The recoil ejection of HfF from the surface of fluorinated monoclinic HfO₂(1̄11) with 18.3 × 10¹⁴ F atoms/cm² (kick 25° from the outward normal at a random open azimuth to the group HfF as a whole, which has 3 Hf-O and 4 Hf-F bonds to the surface and whose Hf lies 1.78 Å below the highest atom, 1.31 nm² cell at 0 K) was studied in r2SCAN, where its mean Bader charge on the bonded O neighbors before the kick equals -1.28 e.